At the r2SCAN level, Ba8PdAu4 in R-3m shows a volume-normalized absorption cross section of a small nanosphere in water (400–700 nm) of 53 μm²/μm³ and a volume-normalized absorption cross section of a small nanosphere in water (700–1350 nm) of 8.1 μm²/μm³. At the r2SCAN level, Cu2MnSiS4 in I-42m shows an electron effective mass in the ab plane of 4.3 m_0 and a m_e* along c of 10 m_0. According to r2SCAN, Pd3PtZn4 in Pmmm has a Pd–Zn nearest-neighbor distance of 2.61 angstrom and a Pt–Zn nearest-neighbor distance of 2.63 angstrom. According to r2SCAN, V5Al in Cmmm has a mean net atomic charge of V from Bader analysis of 0.06 e and a mean net atomic charge of Al from Bader analysis of -0.30 e.